Computed values

FePI [Pmn2$_1$], +2% strain along the [010] axis, no transverse cell relaxation; GGA-PBEsol; energy relative to the unstrained structure 2.549 meV per atom; axial stress under uniaxial loading (tensile positive) 2.378 GPa
InAl [P4/mmm], uniaxially strained by +3% along [001]; GGA-PBE (remark: doubtful); energy relative to the unstrained structure 3.166 meV per atom
Al$_7$PAs$_6$ [R3m], +2.4% strain along the [0001] axis, no transverse cell relaxation; GGA-PBE; energy relative to the unstrained structure 5.562 meV per atom; axial stress under uniaxial loading (tensile positive) 3.180 GPa
wurtzite magnesium telluride [P6$_3$mc], (0001) plane strained biaxially by -1.5%; MACE-MPA-0+D3(BJ) (machine-learned potential); energy relative to the unstrained structure 3.479 meV per atom; mean in-plane stress σ$_∥$ (positive = tensile) -1.154 GPa
CdMgSc$_6$C$_2$ [Fm-3m], (001) plane strained biaxially by -1.5%; MACE-MPA-0 (machine-learned potential); energy relative to the unstrained structure 4.784 meV per atom; mean in-plane stress σ$_∥$ (positive = tensile) -2.783 GPa
ZrGeTe$_4$ [Cmc2$_1$], uniaxially strained by -3.6% along [001]; r2SCAN+D3(BJ); energy relative to the unstrained structure 8.598 meV per atom; axial stress under uniaxial loading (tensile positive) -2.543 GPa
Ru$_4$GeSi$_3$ [R3], (11-20) plane strained biaxially by +1.2%; GGA-PBEsol; energy relative to the unstrained structure 4.767 meV per atom; mean in-plane stress σ$_∥$ (positive = tensile) 4.750 GPa
zinc sulfide [P6$_3$mc], (0001) plane strained biaxially by +1.6%; Stillinger-Weber (force field); energy relative to the unstrained structure 3.028 meV per atom; mean in-plane stress σ$_∥$ (positive = tensile) 1.505 GPa
Ga$_3$In$_5$P$_3$Sb$_5$ [Pm], (100) plane strained biaxially by +2.4%; GGA-PBEsol; energy relative to the unstrained structure 8.149 meV per atom; mean in-plane stress σ$_∥$ (positive = tensile) 1.928 GPa
GeHf$_5$N$_8$ [I-4], (001) plane strained biaxially by +2%; GGA-PBE; energy relative to the unstrained structure 7.875 meV per atom; mean in-plane stress σ$_∥$ (positive = tensile) 5.008 GPa
Zn$_5$MgO$_6$ [P3m1], (10-10) plane strained biaxially by +3%; GGA-PBEsol; energy relative to the unstrained structure 12.02 meV per atom; mean in-plane stress σ$_∥$ (positive = tensile) 5.533 GPa
Bi$_4$AsTe$_4$Cl [C2/m], (100) plane strained biaxially by -2%; PBE+D3(BJ); energy relative to the unstrained structure 5.256 meV per atom; mean in-plane stress σ$_∥$ (positive = tensile) -1.296 GPa
Sn$_4$SeTe$_3$ [P4/mmm], (001) plane strained biaxially by -3%; GGA-PBE (remark: doubtful); energy relative to the unstrained structure 23.94 meV per atom
hexagonal GeSb4Te7 [P-3m1], +1.2% biaxial strain in the (0001) plane; rVV10; energy relative to the unstrained structure 1.943 meV per atom; mean in-plane stress σ$_∥$ (positive = tensile) 0.774 GPa
Zn$_5$Se$_2$Te$_3$ [R3m], (0001) plane strained biaxially by -3.6%; GGA-PBEsol; energy relative to the unstrained structure 25.29 meV per atom; mean in-plane stress σ$_∥$ (positive = tensile) -4.473 GPa
Ni2CuSn [Ama2], -2.4% biaxial strain in the (001) plane; PET-MAD-S 1.6 (machine-learned potential); energy relative to the unstrained structure 11.36 meV per atom; mean in-plane stress σ$_∥$ (positive = tensile) -5.622 GPa